Computed values

| crystal | symmetry | functional | result |
|---|---|---|---|
| B6P(10-11) with a PtGe2(110) overlayer | - | r²SCAN+rVV10 | d_min (film–substrate) 1.97 angstrom; interface dipole -1.29 eV |
| InGaN2(110) [wurtzite (10-10)] with a Ca2GeO4(100) overlayer | - | r²SCAN+rVV10 | work per unit area to separate the interface into two free surfaces 1.85 J m-2; d_min (film–substrate) 2.04 angstrom; interface dipole -2.24 eV |
| LiF(100)/Li2S(111) | - | r²SCAN+rVV10 with HSE06 band edges | VBO (LiF relative to Li2S) -4.61 eV; CBO (LiF relative to Li2S) 2.92 eV |
| CdF2(111)/Ag2ZnSiS4(010) | - | r²SCAN+rVV10 with HSE06 band edges | VBO (CdF2 relative to Ag2ZnSiS4) -2.98 eV; CBO (CdF2 relative to Ag2ZnSiS4) -0.740 eV |
| Hf3N2 | R-3c | r²SCAN+rVV10 | average volume per atom 13.7 Å³ per atom |
| GaAs1−xSbx (x = 0.5)/AlAs1−xSbx (x = 0.4375) interface grown on InP(001) | - | HSE06+SOC | CBO (AlAs0.5625Sb0.4375 relative to GaAs0.5Sb0.5) 0.313 eV; VBO (GaAs0.5Sb0.5 relative to AlAs0.5625Sb0.4375) 0.498 eV; computed band gap of GaAs0.5Sb0.5 0.741 eV; computed band gap of AlAs0.5625Sb0.4375 1.55 eV |
| monolayer TiS3 on ZrC(100) | - | r²SCAN+rVV10 | unrelaxed separation energy per unit area 0.844 J m-2; vertical distance between the monolayer and the surface 2.94 angstrom; contact work function 4.12 eV; shift of the vacuum level caused by the 2D overlayer 0.803 eV |
| Ag2ZnSnS4(001)/WSe2(0001) | - | r²SCAN+rVV10 with HSE06 band edges | VBO (Ag2ZnSnS4 relative to WSe2) -0.173 eV; CBO (Ag2ZnSnS4 relative to WSe2) -0.263 eV |